Computed values

crystal & symmetry & method & remark & mixing energy relative to HgTcF$_{6}$ and HgMnF$_{6}$ in the C2/m structure [meV/atom] \\
\hline
Hg$_{2}$MnTcF$_{12}$ & No. 12 & r²SCAN+D3(BJ) & doubtful: the cell and its end members may not have kept one structure & -103.7 \\